Simulation summary

Q: What does r2SCAN meta-GGA give for an O atom (bonded to 3 In at 2.05 to 2.21 Å) in amorphous form of In2O3 (defect-free, quenched sample 7) (remark: such values missed their lab check; a learned potential made the glass)?
A: The quadrupole coupling C_Q of ¹⁷O is -5.17 MHz and the field-gradient asymmetry η is 0.55.

Q: What does r2SCAN on r2SCAN+rVV10 geometries give for 2H-MoTe2:As (P63/mmc, [As] = 2.6×10²⁰ cm⁻³, 1% of Te sites) (bulk layered crystal, periodic array of neutral dopants, at the undoped r2SCAN+rVV10 lattice, no spin-orbit coupling) (remark: the same calculation in HSE06 missed its lab check)?
A: The optical effective mass (undoped host with as many holes in rigid bands) is 1.30 m_e and the unscreened plasma energy (undoped host with as many holes in rigid bands) is 0.524 eV.